DFT results

Within PET-MAD-S 1.6 (machine-learned potential), GeSiO$_{4}$ (Cmmm) is found to have an average volume per atom of 8.5 Å^3/atom.

the hafnium zirconium nitride HfZrN$_{2}$ (Pmma) was studied in GGA-PBE, where its average volume per atom equals 12.0 Å^3/atom.

Al$_{2}$B$_{3}$N$_{5}$ (C2) was studied in LDA, where its average volume per atom equals 7.4 Å^3/atom.

PdTeSe (P2$_{1}$/c) (uniaxial strain ∥ [001]: +1.6%) was studied in SevenNet-0 (machine-learned potential) (remark: doubtful: this method may have relaxed the cell to another structure than the given one), where its average volume per atom equals 22.8 Å^3/atom.

Within MACE-MPA-0 (machine-learned potential), LuYAl₂O₆ (Fm3̄m) is found to have an average volume per atom of 10.0 Å^3/atom.

InGa$_{6}$As$_{3}$Sb$_{4}$ (R3m) was studied in PBE+D3(BJ), where its average volume per atom equals 27.4 Å^3/atom.

Within optB88-vdW, the sodium lutetium oxide NaLuO$_{2}$ (I4$_{1}$/amd) (+1.5% isotropic strain within the (001) plane) is found to have an average volume per atom of 13.2 Å^3/atom.

Fe7Co6Ni (P2/m) (+1% biaxial strain in the (001) plane) was studied in GGA-PBE, where its average volume per atom equals 11.6 Å^3/atom.